amorphous HfOF$_{2}$ model, reaction Hf* + F* + HCl(g) → HfCl* + HF(g) at a top Hf atom (originally bonded to 6 F), 1.39 nm² slab cell / r2SCAN+rVV10 (remark: not checked against measurements; one site of one small amorphous model) / ΔE$_{uptake}$ of the ligand 0.26 eV
unsupported (100) nanosheet comprising 4 cationic layers of orthorhombic Pca21-ZrO$_{2}$, polarization along c, H$_{2}$O adsorbed on both sides, 2 per side per 26 Å² surface cell / one-shot HSE06 on r2SCAN+rVV10 orbitals and geometries (remark: not checked against measurements; sensitive to the arrangement of H; the k-mesh can miss a band edge) / electron affinity E$_{vac}$ − E$_{C}$ (bulk E$_{C}$, avg. of both faces) 1.42 eV
B–F bond cleavage in adsorbed BF on Ru(0001), leaving B* and F* / optB88-vdW//rev-vdW-DF2 (remark: not checked against measurements) / energy of reaction with all species adsorbed separately 1.33 eV
monoclinic diarsenic tritelluride, phosphorus at the tellurium position, at the 4i position with 3 As nearest neighbours, average bond length 2.80 Å, with elemental reservoirs / r2SCAN+rVV10 with HSE06 band edges (remark: not checked against measurements) / defect formation energy with E$_{F}$ halfway between the VBM and CBM 0.68 eV / equilibrium charge state for a mid-gap Fermi level -1 e
CH$_{3}$O overlayer on the Si-terminated (011) face of IrSi (b < a < c axis setting), slab cell with a surface area of 1.57 nm² / RPBE//rev-vdW-DF2 (remark: not checked against measurements; the surface itself rearranges; may be far too high, as forms that rebuild the surface were set aside) / mean energy of formation per adspecies at a surface density of 12.7 nm⁻², relative to CH$_{4}$(g), H$_{2}$O(g) and H$_{2}$(g) 2.03 eV
regular O atom near the interface between a-Al$_{2}$O$_{3}$ and the bixbyite-structure In$_{2}$O$_{3}$(001) beneath it, 1.9 Å into the amorphous Al2O3 from interface 2, total charge +1, reaction: O-H → H on another O, sought towards the channel's middle / r²SCAN (remark: one path at one site in one model; not checked against measurements) / energy barrier from the initial state to the transition state 0.28 eV / reverse barrier 0.77 eV / reaction energy ΔE$_{r}$ (E$_{FS}$ − E$_{IS}$) -0.48 eV
the fourth transition state in the aqueous cleavage of the Si-N bond of Si(NH2)F2-N(SiH3)2 (a cluster model of silicon nitride) by H3PO4, 3 further explicit waters, etchant at 1 mol/L, associative path; at this point: H transfer / ωB97M-V/SMD//B3LYP-D4 / Wiberg index of the scissile Si–N bond to the leaving group 0.55 / IAO-derived charge of the silicon center 1.86 e / leaving N atom charge (IAO) -1.23 e
BaPtAs [P213], r2SCAN structure / PBEsol (remark: without dispersion, so weakly bound layers or chains may lie too far apart) / product of bulk resistivity and electron mean free path, ρ₀λ, for constant mean free path 66.9 ×10⁻¹⁶ Ω m²
indium gallium zinc oxide [P2/m], interstitial nitrogen, Ga and Zn ordered in rows, charge +2, spin 1/2, about Cs symmetry, nucleus: N with 2 O at 1.33 to 1.36 Å and 1 In at 2.20 Å, part of the defect and with the most spin / HSE06 / isotropic hyperfine parameter A$_{iso}$ of ¹⁴N 46.0 MHz / ¹⁴N anisotropic hyperfine constant b (A∥ = a + 2b) 42.2 MHz / ¹⁴N quadrupole coupling constant e²qQ/h 5.19 MHz / EFG asymmetry (V$_{xx}$ − V$_{yy}$)/V$_{zz}$ 0.40 / net spin within the atom's Voronoi cell 0.675 electrons / local s-channel spin population (PAW-sphere projection) 0.024 electrons
gaseous W(SiMe3)F5⁺, doublet, rearranged, cation of: pentafluoro(trimethylsilyl)tungsten / ωB97X-D3(BJ) / zero point energy (ZPE) 3.381 eV
TiBr$_{2}$* → TiBr* + Br* on the Al-terminated Al$_{3}$Ti(110) surface / RPBE//rev-vdW-DF2 (remark: this method puts whole depositions too far uphill; the program warned about an electronic state) / energy of reaction with all species adsorbed separately 0.37 eV
B-ditantalum pentoxide, zinc at the tantalum position / DD-RSH-CAM / (+2/+1) thermodynamic transition level above the valence band edge 2.27 eV / (+2/+1) thermodynamic transition level below the conduction band edge 3.38 eV / (+1/−2) thermodynamic transition level above the valence band edge 2.32 eV / (+1/−2) thermodynamic transition level below the conduction band edge 3.34 eV / (−2/−3) thermodynamic transition level above the valence band edge 2.33 eV / (−2/−3) thermodynamic transition level below the conduction band edge 3.32 eV
interstitial N in the Pt(111) subsurface, N coverage of 2.1 atoms/nm², most favorable site 2.15 to 4.3 Å beneath the surface / rev-vdW-DF2 / N vibrational frequency (lowest of three modes, frozen lattice) 648 cm^-1 / median of the three nitrogen vibration frequencies in the rigid-lattice approximation 650 cm^-1 / N vibrational frequency (highest of three modes, frozen lattice) 661 cm^-1
SiHCl$_{2}$(a) → SiCl$_{2}$(a) + H(a) on the Si-terminated (112) face of the tetragonal polymorph of MoSi$_{2}$ / optB88-vdW//rev-vdW-DF2 (remark: not checked against measurements) / energy of reaction with all species adsorbed separately -0.18 eV
tetragonal strontium titanium trioxide, aluminum at the titanium position, charge +1, spin 1, about C1 symmetry, nucleus: O with 1 Al at 1.89 Å, 1 Ti at 1.95 Å and 3 Sr at 2.77 to 2.82 Å, 2.61 Å from the atom with the most spin / DD-PBE0 on HSE06 geometries (remark: some of the distortion may be the host's own) / ¹⁷O hyperfine coupling (A$_{xx}$ + A$_{yy}$ + A$_{zz}$)/3 -9.21 MHz / axial component of the ¹⁷O hyperfine tensor, (A∥ − A$_{iso}$)/2 6.43 MHz / oxygen-17 quadrupole coupling constant (QCC) -1.10 MHz / net spin within the atom's Voronoi cell 0.150 electrons
reaction RuCp2* → Ru(cyclo[CCHCHCHCH])(Cp)* + H* on Al-terminated RuAl(100) precovered with 22.3 Ru per nm², slab cell with a surface area of 1.61 nm² / optB88-vdW//rev-vdW-DF2 (remark: the same calculation in rev-vdW-DF2 missed its lab check on clean surfaces' barriers; it may split as it lands; the barrier may be far too high, as the path may not begin at the reactant's lowest pose; the program warned about an electronic state; the search may have missed a lower arrangement of the layer) / energy barrier for the surface reaction from the adsorbed initial state 1.38 eV
perovskite modification of CaZrO$_{3}$, (110)-oriented film under 0% biaxial strain, space group P$\bar{1}$, pseudocubic setting with a ≤ b / PBEsol on r2SCAN+rVV10 geometries (remark: this method missed its lab check) / optical dielectric constant ε$_{opt}$ (E ∥ a) 4.63 / ε$_{∞}$ along b 4.71 / ε$_{∞}$ along c 4.71
gas-phase dissociation W(O)Me → WMe + O / r2SCAN-D4//ωB97X-D3(BJ) (remark: not checked against measurements) / BDE(0 K) 7.38 eV
a-In-Zn-O (cation ratio In:Zn = 1:1), O atom (bonded to 2 In and 1 Zn; to 2 In and 2 Zn without the defect; 2.67 Å from the defect) at an O vacancy holding one H (charge +1; as H on metal; the missing O was bonded to 1 In and 3 Zn; nearest metals Zn at 1.9 Å, In at 1.9 Å, Zn at 2.1 Å, Zn at 2.6 Å and Zn at 3.3 Å) / r²SCAN (remark: not checked against measurements; a learned potential made the glass; without the cell's charged background, about 0.2 eV higher per unit of positive charge; with the core hole its sign may differ) / O 1s binding energy shift without final-state effects, relative to the O average in the defect-free film -0.32 eV / initial-state chemical shift of the O 1s XPS binding energy from the same atom's defect-free value -0.32 eV
rhombohedral yttrium oxide fluoride, tungsten at the yttrium position, growth conditions chosen to minimise the dopant's formation energy, chemical potentials of 0 eV (W) and -4.87 eV (Y) referenced to the elements / r2SCAN with HSE06 band edges (remark: an unsure finite-size correction; not checked against measurements) / ΔE$_{f}$(q = -4) with the Fermi energy at the VBM 27.33 eV
CH$_{3}$CH(CH)NC(CH$_{3}$)NCH(CH$_{2}$)CH$_{3}$ + O → CH$_{3}$CH(CH)NC(CH$_{3}$)NCH(CH)CH$_{3}$ + OH reaction with all species adsorbed on Co(0001) / r2SCAN+rVV10//rev-vdW-DF2 (remark: not checked against measurements; its magnetic state may differ from rev-vdW-DF2's) / energy of reaction with all species adsorbed separately -0.28 eV
Tl$_{2}$Pt$_{3}$ [P6$_{3}$/mmc], DFT-r2SCAN optimised crystal structure / r2SCAN + Boltzmann transport with a constant mean free path (remark: this method missed its lab check; the mean Hall coefficient's sign depends on the scattering that is assumed; the bands' parts of the mean Hall coefficient nearly cancel, so unequal scattering could change even its sign) / normal Hall coefficient at 295 K (low field along a, negative for n-type conduction) -26.2 ×10⁻¹⁰ m³/C / low-field ordinary Hall coefficient R$_{H}$ at 295 K for B ∥ c 48.7 ×10⁻¹⁰ m³/C / ordinary R$_{H}$ at 295 K (low-field limit, directional average, negative if electron-like) -1.20 ×10⁻¹⁰ m³/C
O-O dimer formed by self-trapped holes (peroxide, defect charge +2) in a-In$_{2}$O$_{3}$, localized within a few Å of an O site at the valence band maximum, originally coordinated by three In at 2.03, 2.07 and 2.07 Å / HSE06 (remark: a learned potential made the glass; not checked against measurements, and a related check on crystals missed; one site in one model) / (+2/0) thermodynamic transition level below the conduction band edge 1.05 eV / (+2/0) thermodynamic transition level above the valence band edge 0.99 eV
amorphous Si3N4 with 4.3 NH2 and 4.3 NH per nm², reaction [C2H3O2]* + Hf(NO3)4 → NO3* + [C2H3O2]Hf(NO3)3 at a full inhibitor layer of acetic acid (bound by AcOH + NH2* → C2H3O2* + NH3; 4.3 per nm²), less one molecule per cell,, 1.16 nm² cell / rev-vdW-DF2//r2SCAN+rVV10 (remark: not checked against measurements; its edge-sharing tetrahedra may be unusually reactive; one patch of a glass that a learned potential made; the slab has a lower form) / reaction energy from the separated reactants to the adsorbed products -0.60 eV / overall energy change of reaction from isolated reactants to isolated products 0.01 eV
NbPS [Immm], r2SCAN structure, axes a < b < c / r2SCAN + Boltzmann transport with a constant mean free path (remark: this method missed its lab check; so anisotropic that a polycrystal's value can lie far from the mean) / normal Hall coefficient at 295 K (low field along a, negative for n-type conduction) 1.74 ×10⁻¹⁰ m³/C / ordinary R$_{H}$ at 295 K (H ∥ b, low-field limit, negative if electron-like) -13.7 ×10⁻¹⁰ m³/C / low-field ordinary Hall coefficient R$_{H}$ at 295 K for B ∥ c -2.25 ×10⁻¹⁰ m³/C / ordinary R$_{H}$ at 295 K (low-field limit, directional average, negative if electron-like) -4.75 ×10⁻¹⁰ m³/C
perovskite modification of TbScO$_{3}$, equilibrium Pnma lattice, pseudocubic a, b, c from shortest to longest, single domain under constant strain at 0 K / LDA / lowest principal static k-value 21.1 / intermediate principal value of the static permittivity tensor 24.6 / ε$_{static}$ (largest eigenvalue) 27.1
CuNi$_{2}$Ti [Pmmn], axes labelled so that a is shorter than b / HSE06 (remark: not checked against measurements) / A$_{FS}$ (sum of spin-up and spin-down) 25.6 Å⁻² / mean Fermi velocity v$_{F}$ 5.84 ×10⁵ m/s / Fermi-level DOS per atom 0.346 states/(eV atom)
H-loss step CH$_{2}$OH* → HCHO* + H* on the ScSi(010) slab (Sc/Si-terminated, bulk cell edges c < a < b) / r2SCAN+rVV10//rev-vdW-DF2 (remark: not checked against measurements) / energy of reaction with all species adsorbed separately -0.74 eV
gas-phase reaction [Zn(SH)2]2 → 2 Zn(SH)2 / a collision-limit estimate on ωB97M-V//PBE0-D3(BJ) (remark: not checked against measurements) / log10 of an upper bound on the high-pressure rate constant in s⁻¹ at 200 °C 7.9 / log10 of an upper bound on the high-pressure rate constant in s⁻¹ at 300 °C 9.8 / log10 of an upper bound on the high-pressure rate constant in s⁻¹ at 400 °C 11.1
beta-Ga2O3 [C2/m], vacancy of Ga, on the Ga site with 4 O neighbours at a mean 1.84 Å, net spin 1 μB at charge 0 and 2 μB at charge -1, in a metastable form at charge 0 / HSE06 (remark: one charge is never the lowest (negative U); may be a broken-symmetry spin state; the carrier changes its orbital on the way; the host also self-traps holes; from an extrapolated curve; such barriers missed their lab check, and real ones can be far lower) / classical barrier for hole capture at charge state -1 (configuration-coordinate diagram) 0.00 eV
the gas-phase dissociative ionization e⁻ + W(CO)4(NH3) → W(CO)3(NH3)⁺ + CO + 2 e⁻ / PBE0-D3(BJ)//ωB97X-D3(BJ) (remark: not checked against measurements) / thermochemical onset at 0 K 9.22 eV
adsorbate-free anatase TiO$_{2}$(101), etch step (*Cl)2(*O)(*OH)TiCl2 → the surface without it + TiCl4(g) (TiCl4 leaving; once the site has reacted with 4 HCl), 1.16 nm² slab cell / HSE06-D3(BJ)//r2SCAN+rVV10 (remark: not checked against measurements) / net reaction energy after product desorption 2.11 eV / reaction energy with the adsorbed products as the final state 1.25 eV / product desorption energy 0.85 eV